Computed values

Compound	Symmetry	Case	Functional	Remark	Result
W3SnS4Te4	P3m1	-	PBE+D3(BJ)	doubtful	DOS near EF (about ±0.4 eV) 0.193 states/eV per atom
Sn3Se2Te	P-3m1	-	SevenNet-0 (machine-learned potential)	-	enthalpy of formation -0.40 eV/atom
delta′-Ti2N	I41/amd	-2.4% biaxial strain in the (001) plane	WC	-	calculated bandgap energy 0.00 eV
TiSiC2	P3m1	-	PBE	-	V/N 11.8 A^3/atom
Ni2InBi	Pmn21	+4.5% biaxial strain in the (010) plane	PET-OMAD-S (machine-learned potential)	-	V/N 17.4 A^3/atom
AlIn6P4As3	R3m	-0.5% uniaxial strain along [0001]	PBEsol	-	cell length a 4.182 angstrom; c-axis lattice parameter 71.38 angstrom; density ρ 4.905 g cm⁻³; mean nearest-neighbour (NN) spacing 2.527 angstrom; minimum first-shell coordination distance d_min of Al 2.356 angstrom; maximum first-shell bond length around aluminum 2.496 angstrom
ZnCd4MgTe6	Cm	-	r2SCAN	-	minimum first-shell coordination distance d_min of Zn 2.658 angstrom; maximum first-shell bond length around zinc 2.708 angstrom
Ti2LaNaO6	P4/mmm	-	PBEsol	-	V/N 11.6 A^3/atom